Simulation summary

second transition state in the aqueous cleavage of the Hf-O bond of Hf(OH)3-OTi(OH)3 (a cluster model of doped or mixed HfO2) by H2O2 (keeping its O-O bond), 3 further explicit waters, etchant at 1 mol/L, a path on which the metal first binds the new group; at this point: H transfer by ωB97M-V/SMD//B3LYP-D4 -> Hf-O Wiberg bond order (bond to the leaving group) 0.74, intrinsic atomic orbital charge on the central Hf 1.71 e, intrinsic atomic orbital charge on the leaving O -0.72 e
first transition state in the aqueous cleavage of the Hf-O bond of Hf(OH)3-OY(OH)2(H2O) (a cluster model of doped or mixed HfO2) by H2O2 (keeping its O-O bond), 3 further explicit waters, etchant at 1 mol/L, a path on which the metal first binds the new group; at this point: Hf-O forms and H transfer by ωB97M-V/SMD//B3LYP-D4 -> Hf-O Wiberg bond order (bond to the leaving group) 0.55, intrinsic atomic orbital charge on the central Hf 1.78 e, intrinsic atomic orbital charge on the leaving O -0.82 e, Hf-O Wiberg bond order (forming bond) 0.04